Computed values

Task: estimate the DD-RSH-CAM result for Pd on the Zn site (Pd$_\text{Zn}$) in Zn$_{4}$SeS$_{3}$ in P$\bar{4}$3m (ordered alloy).
Answer: Pd–S nearest-neighbour bond length for charge -2 2.38 angstrom and magnitude of the Pd displacement from its lattice site for defect charge -2 0.87 angstrom